Simulation summary

Within TM, the (010) surface of MgLa2ZrO6 in P21/c (5.8 Å film) is found to have an electron affinity of 2.16 eV.

Within HSE06+D3, a 2D sheet of monoclinic SnTeS4 in C2/m (thickness of 5 layers) (remark: doubtful: the cell may not be fully relaxed) is found to have an electron affinity of 4.91 eV.

Within DFT (r2SCAN), monoclinic MgBe2S3(010) surface in Cc (16.4 Å thick film) is found to have an electron affinity of 2.62 eV.

Within hybrid DFT (HSE06), monoclinic SnTaO3(100) surface in C2 (10.3 Å thick film) is found to have an electron affinity of 4.63 eV.

Within SG4, the (100) surface of Lu2Te3 in Fddd (8.4 Å film) is found to have an electron affinity of 3.92 eV.

Within DFT (PBEsol), tetragonal MoGeO4(110) surface in I41md (4.5 Å thick film) is found to have an electron affinity of 4.76 eV.

Within HSE06+D3(BJ), a 2D sheet of monoclinic uranyl metaborate in C2 (thickness of 2 layers) is found to have an electron affinity of 4.42 eV.

A (100)-oriented slab of Sr2NiO3Cl (~8 Å thick, outermost Ni replaced by Mn) was studied in optPBE-vdW, where its electron affinity equals 3.93 eV.

monoclinic InGa3N2Sb2(010) surface in Cm (3.8 Å thick film) was studied in DFT (r2SCAN), where its electron affinity equals 3.17 eV.

Within AM05, the (010) surface of Na2Cu2ZrS4 in C2/m (7.4 Å film) is found to have an electron affinity of 3.23 eV.

Within DFT (PBEsol), the (100) surface of In2Ga3As3Sb2 in Imm2 (6.3 Å film) is found to have an electron affinity of 4.62 eV.

The (110) surface of Sr2AgBi in Fm-3m (11.2 Å film) was studied in optB86b-vdW, where its electron affinity equals 3.11 eV.

Within hybrid DFT (HSE06), a 2D sheet of HfZr2S3Se3 (remark: doubtful) is found to have an electron affinity of 4.95 eV.

orthorhombic MgZnO2(100) surface in Pmma (10.6 Å thick film) was studied in DFT-LDA, where its electron affinity equals 3.21 eV.

Within r2SCAN+D3(BJ)-ATM, a sheet of ZrGeSeTe3 in Cmc21 (1 layer) is found to have an electron affinity of 3.86 eV.

A (001)-oriented slab of RaCrS2 (film thickness ~9 Å, plane indexed on the ordered lattice) was studied in hybrid DFT (HSE06) (remark: doubtful), where its electron affinity equals 2.55 eV.

hexagonal CaAlAsO(11-20) surface in P63mc (5.8 Å thick film) was studied in DFT (r2SCAN), where its electron affinity equals 2.73 eV.

The (100) surface of InGa2As2Sb in Imm2 (6.3 Å film) was studied in HLE17, where its electron affinity equals 5.00 eV.

Within DFT (r2SCAN), monoclinic In3P2As(010) surface in Cc (6.3 Å thick film) is found to have an electron affinity of 4.45 eV.

Within DFT (r2SCAN), orthorhombic KLiCu2Cl4(010) surface in I222 (11.0 Å thick film) is found to have an electron affinity of 2.78 eV.

Within DFT-LDA, orthorhombic In2PAs(100) surface in Pmn21 (8.5 Å thick film) is found to have an electron affinity of 4.21 eV.

Within sX-LDA, monoclinic zirconium fluoride(001) surface in P21/c (15.3 Å thick film) is found to have an electron affinity of 5.24 eV.

rhombohedral MgPbF6(11-20) surface in R-3 (13.3 Å thick film) was studied in vdW-DF3-opt2, where its electron affinity equals 6.85 eV.

Within DFT-LDA, trigonal Ga2PSb(11-20) surface in P3m1 (8.1 Å thick film) is found to have an electron affinity of 4.05 eV.